Formula; Space group; Functional; Result
rhombohedral Hf3Fe8Ge; No. 160; r2SCAN meta-GGA; N(E_F) with SOC 0.41 per eV per atom
Hf3SiC2; P63/mmc; r2SCAN meta-GGA; "N(E_F) with SOC 0.26 per eV per atom; cohesive energy per atom with spin-orbit coupling (SOC) 7.28 eV per atom"
orthorhombic Ca4Au3Ge; No. 25; r2SCAN meta-GGA; N(E_F) with SOC 0.49 per eV per atom
monoclinic Hf4V2In5; No. 10; r2SCAN meta-GGA; N(E_F) with SOC 0.42 per eV per atom
monoclinic Ca3AuGe3; No. 12; r2SCAN meta-GGA; N(E_F) with SOC 0.23 per eV per atom
monoclinic Y4CuTe2Se; No. 10; r2SCAN+rVV10; N(E_F) with SOC 0.64 per eV per atom
monoclinic IrSbTe; No. 14; r2SCAN meta-GGA; N(E_F) with SOC 0.004 per eV per atom
monoclinic Sr6Sb2AsS; No. 14; r2SCAN+rVV10; N(E_F) with SOC 0.22 per eV per atom
rhombohedral AgCoTe2; No. 166; r2SCAN+rVV10; N(E_F) with SOC 0.35 per eV per atom
tetragonal Li4Ir2ZnGe; No. 115; r2SCAN meta-GGA; N(E_F) with SOC 0.29 per eV per atom
tetragonal Sr2MnRh3Sn4; No. 115; r2SCAN meta-GGA; N(E_F) with SOC 0.66 per eV per atom
Sc14HfIn; P4/mmm; r2SCAN meta-GGA; N(E_F) with SOC 1.24 per eV per atom